{"formula": "SiO2(101) (α-cristobalite, 4.9 single silanols/nm²)", "case": "reaction Mg-O-H* + Zr(NMe2)4 → Mg-O-Zr(NMe2)3* + HNMe2 (next cycle's ligand exchange; following O-H* + MgCp2 → O-Mg(C5H5)* + CpH and then O-Mg(C5H5)* + H2O → O-Mg(OH)* + CpH; the grafted Mg is bonded to two O and one OH of the surface), simulation cell of area 1.63 nm²", "xc": "r²SCAN+rVV10", "remark": "not checked against measurements; includes a rearrangement of the surface; the starting surface has a lower form", "adsorption energy prior to reaction (negative values indicate binding) [eV]": -2.01}